DFT results

formula & space group & system & method & remark & result \\
\hline
gallium aluminum arsenide (Ga$_7$AlAs$_8$) & F$\bar{4}$3m & substitutional Ta impurity at the Ga site, chemically ordered alloy, 4a site, 4 As neighbors, mean bond length 2.46 Å & DD-RSH-CAM & - & zero-phonon line (ZPL) for electron capture at q = +1 1.07 eV; reorganization energy for electron capture by the q = +1 defect 0.09 eV; emission maximum assuming radiative electron capture by a center of charge +1 0.98 eV; PL band width W(300 K) for electron capture by the +1 state 0.16 eV \\
magnesium zinc selenide (MgZn$_7$Se$_8$) & F$\bar{4}$3m & substitutional Ta impurity at the Mg site, ordered alloy & DD-RSH-CAM & - & zero-phonon line (ZPL) for electron capture at q = +2 2.00 eV; reorganization energy for electron capture by the q = +2 defect 0.28 eV; average phonon energy for electron capture in charge state +2 25 meV; Huang–Rhys factor S (lower bound, electron capture, q = +2) 11.2; classical ΔE$_b$ for nonradiative electron capture at charge +2 2.66 eV; emission maximum assuming radiative electron capture by a center of charge +2 1.72 eV \\
paratellurite (TeO$_2$) & - & substitutional Rh impurity at the Te site & r2SCAN with HSE06 band edges & - & zero-phonon line (ZPL) for hole capture at q = -2 2.53 eV; Franck–Condon shift for hole capture at charge -2 1.10 eV; average phonon energy for hole capture in charge state -2 37 meV; Huang–Rhys factor (lower bound) for hole capture in the -2 charge state 29.4; crossing-point barrier for nonradiative multiphonon hole capture by the center in charge state -2 0.46 eV; 300 K emission peak width (FWHM) for capture of a VBM hole by the -2 charge state 0.61 eV \\
hexagonal La$_2$O$_3$ & P$\bar{3}$m1 & substitutional Co impurity at the La site & DD-RSH-CAM & this method missed its lab check on levels & zero-phonon line (ZPL) for electron capture at q = 0 3.53 eV; reorganization energy for electron capture by the q = 0 defect 1.47 eV; average phonon energy for electron capture in charge state 0 72 meV; Huang–Rhys factor S (lower bound, electron capture, q = 0) 20.3; classical ΔE$_b$ for nonradiative electron capture at charge 0 0.72 eV; emission maximum assuming radiative electron capture by a center of charge 0 2.06 eV \\